Computed values

Within LDA on rescaled PBEsol geometries, the step along [001] on the (110) surface of cubic NiAl (space group Pm-3m) (unreconstructed, one layer high, from the vicinal (320) surface with terraces 10.1 Å wide, lowest-energy edge termination in PBEsol at midway chemical potentials, whose least coordinated atom is Al with 8 neighbours, with 0.5 more Al atoms per period than the crystal and its terraces would have) (remark: such dipoles came out smaller than the few measured ones) is found to have a step-edge dipole p_step per unit cell along the step (positive if the work function drops) of 0.266 D.
Within HSE06 ΔSCF on r²SCAN geometries, a Zn atom (neighbours O at 1.93, 1.99 and 2.17 Å; H at 1.60 Å; nearest metal Ga at 2.82 Å; 1.6 Å from the defect) at an O vacancy holding one H (charge -1; as H on metal; the missing O was bonded to 2 In, 1 Ga and 1 Zn; nearest metals Zn at 1.9 Å, In at 2.0 Å, In at 2.5 Å, Ga at 2.6 Å and Zn at 3.2 Å) in a-InGaZnO (In:Ga:Zn = 2:1:2) (remark: not checked against measurements; a learned potential made the glass; metals trap two of the electrons, and in HSE06 such forms are almost never as stable as charge +1; without the cell's charged background, about 0.2 eV higher per unit of positive charge) is found to have a Zn 2p binding energy relative to the average for zinc in the defect-free film of 0.54 eV.